ωB97X-D3(BJ) run on gaseous SnCl4(NCMe)⁻, doublet, in loosely held pieces, anion of: (acetonitrile)tetrachlorotin finished: Hirshfeld charge q(Sn) = 0.36 e, min. signed Hirshfeld charge on one Cl atom = -0.35 e, highest Hirshfeld charge on any Cl atom = -0.28 e, Hirshfeld N_α − N_β for the Sn atom = 0.42, lowest integrated spin density on a single Cl atom (Hirshfeld partitioning) = 0.07, maximum Hirshfeld N_α − N_β on one Cl atom = 0.23
ωB97X-D3(BJ) run on gaseous SnMeBr2⁻, singlet, anion of: dibromo(methyl)tin finished: Hirshfeld charge q(Sn) = 0.08 e, Hirshfeld charge of the methyl ligand = -0.28 e, partial charge per Br atom (Hirshfeld) = -0.40 e
ωB97X-D3(BJ) run on gaseous SnMeF⁻, doublet, anion of: fluoro(methyl)tin finished: Hirshfeld charge q(Sn) = -0.25 e, Hirshfeld charge of the methyl ligand = -0.33 e, Hirshfeld charge q(F) = -0.42 e, Hirshfeld N_α − N_β for the Sn atom = 0.89, Hirshfeld spin on the Me ligand = 0.07, Hirshfeld N_α − N_β for the F atom = 0.04
ωB97X-D3(BJ) run on gaseous SnCl2(C2H4)⁻, doublet, in loosely held pieces, anion of: dichloro(ethylene)tin finished: Hirshfeld charge q(Sn) = -0.12 e, partial charge per Cl atom (Hirshfeld) = -0.39 e, Hirshfeld N_α − N_β for the Sn atom = 0.88, Hirshfeld N_α − N_β for each Cl atom = 0.06
ωB97X-D3(BJ) run on gaseous Sn(CH2SiMe3)Cl3, name: trichloro(trimethylsilylmethyl)tin finished: Hirshfeld charge q(Sn) = 0.55 e, Hirshfeld charge on the trimethylsilylmethyl ligand = 0.01 e, partial charge per Cl atom (Hirshfeld) = -0.19 e
ωB97X-D3(BJ) run on gaseous SnHI⁺, doublet, cation of: hydridoiodotin finished: Hirshfeld charge q(Sn) = 0.77 e, Hirshfeld charge q(H) = 0.02 e, Hirshfeld charge q(I) = 0.21 e, Hirshfeld N_α − N_β for the Sn atom = 0.56, Hirshfeld N_α − N_β for the H atom = 0.18, Hirshfeld N_α − N_β for the I atom = 0.25
ωB97X-D3(BJ) run on gaseous SnCl(OH)2, name: chlorodihydroxotin finished: Hirshfeld charge q(Sn) = 0.60 e, Hirshfeld charge q(Cl) = -0.22 e, Hirshfeld charge on each OH ligand = -0.19 e, Hirshfeld N_α − N_β for the Sn atom = 0.58, Hirshfeld N_α − N_β for the Cl atom = 0.14, Hirshfeld spin density on each hydroxide ligand = 0.14
ωB97X-D3(BJ) run on gaseous SnHMe2, name: hydridodimethyltin finished: Hirshfeld charge q(Sn) = 0.34 e, partial charge (Hirshfeld) of the lone H on central Sn = -0.10 e, Hirshfeld partial charge on each Me ligand = -0.12 e, Hirshfeld N_α − N_β for the Sn atom = 0.75, net Hirshfeld spin population at the lone H ligand of the central Sn = 0.06, Hirshfeld N_α − N_β for each methyl ligand = 0.09
ωB97X-D3(BJ) run on gaseous Sn(dmamp)⁻, triplet, rearranged, anion of: (1-dimethylamino-2-methyl-2-propoxo)tin finished: Hirshfeld charge q(Sn) = -0.46 e, Hirshfeld N_α − N_β for the Sn atom = 1.79
ωB97X-D3(BJ) run on gaseous Sn(OH)2⁺, doublet, cation of: dihydroxotin finished: Hirshfeld charge q(Sn) = 1.05 e, Hirshfeld charge on each OH ligand = -0.02 e, Hirshfeld N_α − N_β for the Sn atom = 0.50, Hirshfeld spin density on each hydroxide ligand = 0.25
ωB97X-D3(BJ) run on gaseous SnMe3(NCO)⁺, doublet, cation of: (isocyanato)trimethyltin finished: Hirshfeld charge q(Sn) = 0.76 e, least positive Hirshfeld charge on one methyl ligand = 0.07 e, max. Hirshfeld charge on one Me ligand = 0.29 e, Hirshfeld charge on the isocyanato ligand = -0.17 e, Hirshfeld N_α − N_β for the Sn atom = 0.14, lowest spin population on any one methyl ligand from Hirshfeld analysis = 0.05
ωB97X-D3(BJ) run on gaseous Sn(O2CH)⁺, singlet, cation of: (formato)tin finished: Hirshfeld charge q(Sn) = 1.06 e, Hirshfeld charge on the formato ligand = -0.06 e
ωB97X-D3(BJ) run on gaseous SnMe3(NH2)⁻, doublet, anion of: amidotrimethyltin (remark: the ion is at best metastable) finished: Hirshfeld charge q(Sn) = 0.20 e, least positive Hirshfeld charge on one methyl ligand = -0.31 e, max. Hirshfeld charge on one Me ligand = -0.26 e, Hirshfeld fragment charge of the amide (NH2) ligand = -0.37 e, Hirshfeld N_α − N_β for the Sn atom = 0.49, lowest spin population on any one methyl ligand from Hirshfeld analysis = 0.01